Calculated properties

| formula | case | functional | valence band maximum below the vacuum level [eV] |
|---|---|---|---|
| TiS2 | sheet | rSCAN | 6.15 |